- In5As3SO2 (Pmm2): DFT (r2SCAN) longest distance from As to its first shell of neighbours 2.660 Å
- Ga2TaAsO8 (Cmmm, no. 65): DFT (r2SCAN) longest distance from As to its first shell of neighbours 1.859 Å